Compound & Space group & Case & Method & Remark & Result \\
\hline
monoclinic Ca₂Ir₂Zn₃ & C2/m & - & DFT (r2SCAN) & - & quadrupole coupling size (Ir) 460 MHz; highest NQR line (Ir) 240 MHz \\
trigonal Ca₂Ga₂Se₂S₃ & P3̄m1 & - & HSE06+SOC & - & undoped carriers of each sign (900 K) 4.2e+14 per cm³ \\
hexagonal LaNiIr & P6̄m2 & - & DFT (r2SCAN) & - & field gradient Vzz (Ir) 11.9 ×10²¹ V/m²; field gradient's asymmetry (Ir) 0.00; quadrupole coupling size (Ir) 235 MHz; highest NQR line (Ir) 117 MHz \\
IrV3O9 & C2/c & Mo on V's site, site 4e at 0 0.47 0.25, in the growth that favours it most & r²SCAN with HSE06 band edges & - & formation energy with Fermi level in mid gap 0.89 eV \\
monoclinic Cu₂HgSiSe₂S₂ & C2 & - & DFT (r2SCAN) & - & rms displacement along one axis at 0 K (Cu) 0.055 Å; rms displacement along one axis at 0 K (Hg) 0.044 Å; rms displacement along one axis at 0 K (Si) 0.048 Å; rms displacement along one axis at 0 K (Se) 0.042 Å; rms displacement along one axis at 0 K (S) 0.050 Å \\
tetragonal Pd(BF₄)F & P4/n & T = 300 K & DFT (r2SCAN) & - & four phonon percent of heat carrying phonons scattering 24; tunnelling percent of conductivity 10 \\
monoclinic Ag₂AuF₆ & P2₁/c & gold-197 Mössbauer spectra & DFT (r2SCAN) & - & quadrupole splitting (Au) -1.78 mm/s; field gradient Vzz (Au) -16.5 ×10²¹ V/m²; field gradient's asymmetry (Au) 0.33 \\
tetragonal WPd₆Au & P4/mmm & gold-197 Mössbauer spectra & DFT (r2SCAN) & - & quadrupole splitting (Au) 0.66 mm/s; field gradient Vzz (Au) 6.22 ×10²¹ V/m²; field gradient's asymmetry (Au) 0.00 \\
triclinic WSb₂O₆ & P1̄ & Sb on the W site, 2i site at (0.27, 0.77, -0.0), under the growth conditions most favorable for the defect & r²SCAN with HSE06 band edges & further charges may be stable & formation energy with Fermi level at valence band top (charge 0) 1.73 eV; formation energy with Fermi level at valence band top (charge -1) 2.26 eV \\
monoclinic ZrO2 & P21/c & Ca on Zr's site next to N on O's site & DFT (r2SCAN) & the host may rearrange around Ca_Zr–N_O(0); Ca_Zr–N_O(-1) is lower with its parts further apart & metastable transition level above valence band (0/-1) 1.79 eV \\
tetragonal CrMn₂Pt & I4/mmm & - & r²SCAN+SOC & - & orbital moments (spins along c, Mn) 0.018 μB; orbital moments (spins along c, Pt) 0.072 μB; orbital moments (spins along a, Mn) 0.017 μB; orbital moments (spins along a, Pt) 0.054 μB \\
monoclinic Cr₄Mn & C2/m & - & r²SCAN+SOC & - & orbital moments (spins along [0.55 0 1], Mn) 0.006 μB; orbital moments (spins along b, Mn) 0.008 μB \\
CaMnO2 & P4/mmm & - & r²SCAN+SOC & - & orbital moments (spins along a, Mn) 0.003 μB; orbital moments (spins along c, Mn) 0.003 μB \\
monoclinic Cs₂AuF₆ & C2/m & gold-197 Mössbauer spectra & DFT (r2SCAN) & - & quadrupole splitting (Au) -2.79 mm/s; field gradient Vzz (Au) -26.3 ×10²¹ V/m²; field gradient's asymmetry (Au) 0.06 \\
Ruddlesden-Popper Ca₃Ti₂O₇ & - & native Ti interstitial & r²SCAN with HSE06 band edges & further charges may be stable & transition level below conduction band (+4/+3) 0.08 eV \\
triclinic K₂Os(OH)₆ & P1̄ & - & r²SCAN shifted to the HSE06 gap & - & refractive index at long wavelengths 1.74; electronic permittivity 3.04; refractive index at 589 nm 1.79; birefringence at long wavelengths 0.051; birefringence at 589 nm 0.075; onset of direct absorption at 1 per μm 2.44 eV \\